DFT results

HfTa4WAs6 (P3m1)
functional: r2SCAN
shear elastic modulus: 112 GPa
Young's modulus: 277 GPa

LiAlWSiN4 (R3m)
functional: HSE06
calculated Eg: 1.52 eV

Zn2Pt2SnO8 (Pnnm)
functional: HSEsol
net magnetization: 0.00 μB/atom

ZnBeSiO₄ (R3)
functional: r2SCAN
calculated minimum direct energy gap: 4.85 eV